Calculations on Cs2SrCaBr6 in Fm-3m with PBEsol yield a formation energy of -2.13 eV/atom.
With SevenNet-0+D3(BJ) (machine-learned potential), we obtain for In2Ga2S3Se in Cm a lowest optical phonon at the zone centre (negative if imaginary) of 32.76 cm⁻¹.
With LDA, we obtain for Ti3MgC in Pm-3m a lowest optical phonon at the zone centre (negative if imaginary) of 214.9 cm⁻¹.
With r2SCAN, we obtain for CsLuS2O8 in P-3m1 a mean electronic relative permittivity of 2.342, a long-wavelength refractive index (mean over directions) of 1.530 and a birefringence (extraordinary less ordinary index) of -0.018.
Calculations on Au2Cd3 in P-3m1 with HSE03 yield a calculated band gap of 0.00 eV.
Calculations on HfRuC in P-62m with LDA yield a density of states within about 0.2 eV of the Fermi level of 0.519 states/eV per atom.
Calculations on Hg2Zn3STe4 in R3m with LDA yield a formation energy of -0.19 eV/atom.
Calculations on Ti2VBi in P4/mmm with HSE12s yield a volume of 17.4 Å³/atom.